Simulation summary

Calculations on gas-phase negative ion formation via e⁻ + TiF₂(NH₃) → TiF(NH₃)⁻ + F with PBE0-D3(BJ)//ωB97X-D3(BJ) (remark: not checked against measurements) yield a reaction threshold energy from thermochemistry at 0 K of 6.00 eV.
Calculations on the gas-phase dissociative ionization e⁻ + RhCp(CO)(py) → RhCp(py) + CO⁺ + 2 e⁻ (py: pyridine) with PBE0-D3(BJ)//ωB97X-D3(BJ) (remark: not checked against measurements) yield a reaction threshold energy from thermochemistry at 0 K of 15.47 eV.
With PBE0-D3(BJ)//ωB97X-D3(BJ), we obtain for the gas-phase dissociative ionization e⁻ + Re(O)Me → ReO⁺ + CH3 + 2 e⁻ (remark: not checked against measurements; a ground state's spin is unsure) a reaction threshold energy from thermochemistry at 0 K of 11.71 eV.
Calculations on the gas-phase dissociative electron attachment e⁻ + XeF3 → XeF2 + F⁻ with r2SCAN-D4//ωB97X-D3(BJ) (remark: not checked against measurements) yield a reaction threshold energy from thermochemistry at 0 K of -2.78 eV.
Calculations on the gas-phase ion-pair formation e⁻ + GeMe3(OtBu) → GeMe2(OtBu)⁺ + CH3⁻ + e⁻ with B2GP-PLYP-D3(BJ)//ωB97X-D3(BJ) (remark: not checked against measurements) yield a reaction threshold energy from thermochemistry at 0 K of 9.43 eV.
Calculations on the gas-phase dissociative electron attachment e⁻ + TeS2 → TeS + S⁻ with r2SCAN-D4//ωB97X-D3(BJ) (remark: not checked against measurements) yield a reaction threshold energy from thermochemistry at 0 K of 0.53 eV.
Calculations on the gas-phase dissociative ionization e⁻ + GaMe2(SiCl3) → GaMe(SiCl3)⁺ + CH3 + 2 e⁻ with B2GP-PLYP-D3(BJ)//ωB97X-D3(BJ) (remark: not checked against measurements) yield a reaction threshold energy from thermochemistry at 0 K of 9.51 eV.
Calculations on the gas-phase ion-pair formation e⁻ + BCpCl2 → BCl2⁺ + Cp⁻ + e⁻ with CCSD(T)//ωB97X-D3(BJ) (remark: not checked against measurements) yield a reaction threshold energy from thermochemistry at 0 K of 9.22 eV.
Calculations on the gas-phase dissociative ionization e⁻ + SiH3(nBu) → SiH2(nBu) + H⁺ + 2 e⁻ with r2SCAN-D4//ωB97X-D3(BJ) (remark: not checked against measurements) yield a reaction threshold energy from thermochemistry at 0 K of 17.35 eV.
With B2GP-PLYP-D3(BJ)//ωB97X-D3(BJ), we obtain for electron-impact dissociative attachment of PdOCl gas forming PdO and Cl⁻ (remark: not checked against measurements) a reaction threshold energy from thermochemistry at 0 K of -0.43 eV.
Calculations on the gas-phase ion-pair dissociation e⁻ + YOBr → YBr⁺ + O⁻ + e⁻ with r2SCAN-D4//ωB97X-D3(BJ) (remark: not checked against measurements) yield a reaction threshold energy from thermochemistry at 0 K of 11.87 eV.
With B2GP-PLYP-D3(BJ)//ωB97X-D3(BJ), we obtain for the gas-phase ion-pair dissociation e⁻ + CH₂BrI → CHBrI⁺ + H⁻ + e⁻ (remark: not checked against measurements) a reaction threshold energy from thermochemistry at 0 K of 11.36 eV.